SevenNet-0 (machine-learned potential) run on orthorhombic Fe5Ru4Si3 in Imm2 finished: ΔE_f = -0.4 eV/atom
DFT-LDA run on Ni3GeTe2 in P63/mmc (remark: doubtful: it includes the strain energy of another functional's geometry) finished: ΔE_f = -0.2 eV/atom
revTPSS run on orthorhombic CdHgSSe in Ima2 (remark: doubtful: it includes the strain energy of another functional's geometry) finished: ΔE_f = -0.3 eV/atom
r2SCAN+D3(BJ) run on CuAgN2C2O2 in P-1, P-1 order with 100% unlike pairs finished: ΔE_f = 0.3 eV/atom
HSE06 hybrid DFT run on monoclinic Ta4Pd3Au in Pm finished: ΔE_f = -0.2 eV/atom
SevenNet-l3i5 (machine-learned potential) run on orthorhombic MnFeSn in Pnma finished: ΔE_f = 0.1 eV/atom
r2SCAN meta-GGA run on trigonal InAlPAs in P3m1 finished: ΔE_f = -0.5 eV/atom
r2SCAN-L run on tetragonal ordered Sn0.5Si0.5P in I-42d (remark: doubtful: it includes the strain energy of another functional's geometry) finished: ΔE_f = 0.1 eV/atom
MACE-MPA-0 (machine-learned potential) run on cubic Mn4Fe7RhSi4 in P-43m finished: ΔE_f = -0.4 eV/atom
DFT-LDA run on tetragonal Rb2NiH4 in I4/mmm (remark: doubtful: it includes the strain energy of another functional's geometry) finished: ΔE_f = -0.3 eV/atom
optB88-vdW run on cubic AgPd2Zn in Fm-3m, input structure in space group I4/mmm finished: ΔE_f = -0.3 eV/atom
DFT-LDA run on rhombohedral PtCo2Ge4 in R-3m (remark: doubtful: it includes the strain energy of another functional's geometry) finished: ΔE_f = -0.3 eV/atom
DFT (PBEsol) run on cubic Pb6SiSe8 in F-43m finished: ΔE_f = -0.3 eV/atom
HSE06 hybrid DFT run on orthorhombic SrLi2Pd in Cmcm finished: ΔE_f = -0.4 eV/atom
SOGGA run on orthorhombic Ta2SnSe4 in Imm2 finished: ΔE_f = -0.7 eV/atom
DFT-LDA run on hexagonal In3Sn in P6_3/mmc (remark: doubtful: it includes the strain energy of another functional's geometry) finished: ΔE_f = 0.0 eV/atom